First-principles data

Ag3WO3F3 in R3; r²SCAN; E(VB) − E(VB−1) 0.20 eV
Na3PO4·3H2O in No. 146; r²SCAN; E(VB) − E(VB−1) 0.00 eV
In(SH)S in Pmn21; r²SCAN; E(VB) − E(VB−1) 0.17 eV
Li5PaS5 in No. 12; r²SCAN; E(VB) − E(VB−1) 0.01 eV
SrZnZr2N4 in No. 63; r²SCAN; E(VB) − E(VB−1) 0.00 eV
RbAgZrCl6 in No. 163; r²SCAN+rVV10; E(VB) − E(VB−1) 0.00 eV
NaGaSiS4 in No. 63; r²SCAN; E(VB) − E(VB−1) 0.28 eV
CsBCl3 in Pnnm; r²SCAN+rVV10; E(VB) − E(VB−1) 0.00 eV
SrCaPbCl6 in No. 102; r²SCAN+rVV10; E(VB) − E(VB−1) 0.00 eV
BaLu2O4 in No. 62; r²SCAN; E(VB) − E(VB−1) 0.00 eV
C2H8NO6P in P21/c; r²SCAN+rVV10; E(VB) − E(VB−1) 0.00 eV
K3ScGe2O7 in No. 194; r²SCAN; E(VB) − E(VB−1) 0.00 eV
Ba7Sb4O in C2/m; r²SCAN+rVV10; E(VB) − E(VB−1) 0.08 eV
Ba2InO3F in No. 129; r²SCAN; E(VB) − E(VB−1) 0.00 eV
BaAgP in No. 198; r²SCAN+rVV10; E(VB) − E(VB−1) 0.00 eV
CaGeSe2 in No. 6; r²SCAN+rVV10; E(VB) − E(VB−1) 1.92 eV
HfZr3O8 in No. 121; r²SCAN; E(VB) − E(VB−1) 0.00 eV
TiCl4 in No. 14; r²SCAN+rVV10; E(VB) − E(VB−1) 0.00 eV
BaAu2SnSe4 in No. 20; r²SCAN+rVV10; E(VB) − E(VB−1) 0.47 eV
Bi6HfO8(PO4)2 in No. 5; r²SCAN; E(VB) − E(VB−1) 0.06 eV
La2OSeF2 in No. 176; r²SCAN; E(VB) − E(VB−1) 0.00 eV
NaLi6TaO6 in R-3m; r²SCAN; E(VB) − E(VB−1) 0.14 eV
HfI2Br2 in No. 13; r²SCAN+rVV10; E(VB) − E(VB−1) 0.27 eV
Na3Sr2PaS6 in No. 12; r²SCAN+rVV10; E(VB) − E(VB−1) 0.16 eV
Li2BaGeSe3S in Cm; r²SCAN+rVV10; E(VB) − E(VB−1) 0.45 eV
HfZr2Se6 in P-31m; r²SCAN+rVV10; E(VB) − E(VB−1) 0.00 eV
CsAg(SeO4)2 in C2/m; r²SCAN; E(VB) − E(VB−1) 0.09 eV
Li2C2 in No. 71; r²SCAN; E(VB) − E(VB−1) 0.82 eV
Ca2AcPaSb4 in No. 10; r²SCAN+rVV10; E(VB) − E(VB−1) 0.13 eV
Sr2ZnTe2F2 in No. 115; r²SCAN; E(VB) − E(VB−1) 0.00 eV
BiAuS2 in No. 6; r²SCAN+rVV10; E(VB) − E(VB−1) 0.10 eV
RbKGa2Cl8 in No. 148; r²SCAN+rVV10; E(VB) − E(VB−1) 0.00 eV